Computed values

r2SCAN ΔSCF on r2SCAN+rVV10 geometries predicts that a surface F atom (bonded to Si, and to Al of the adsorbate; 0.5 Å below the adsorbate-free surface's top heavy atom) beside reacted AlMe3 (split into C2H6Al (on F and O) and CH3 (on Si)) on amorphous SiO$_2$ with 4.1 F atoms/nm² (coverage 0.69 per nm²) (remark: its lab check passed, but had no case like this; one small patch, and a learned potential made the glass; the surface is metastable, as it has a lower form; other products may be lower) has a F 1s BE (vs. E$_{vac}$ of the adsorbate-free surface, one-point calibration to experiment) of 694.72 eV. DFT-r2SCAN gives ZrNi$_2$Si$_2$ in I4/mmm (r2SCAN structure) a ρλ along the a axis at constant λ of 11.7 ×10⁻¹⁶ Ω m², a resistivity–mean free path product for transport along c, constant-λ approximation of 7.21 ×10⁻¹⁶ Ω m² and a ρλ (constant λ, from direction-averaged σ) of 9.69 ×10⁻¹⁶ Ω m².